barium hafnium zirconium arsenide (Ba3HfZr2As6) (C2/m, #12) | BEEF-vdW | volume: 27.2 Å³ per atom
Ag2MgI4 (Cmmm) | DFT-HSE06 | volume: 32.7 Å³ per atom
ordered Mg0.25Hg0.75Se (C2/m, #12) | DFT-PBEsol | volume: 23.3 Å³ per atom
Mg3Pt3Cu2 intermetallic (Immm, #71) | DFT-r2SCAN | volume: 14.6 Å³ per atom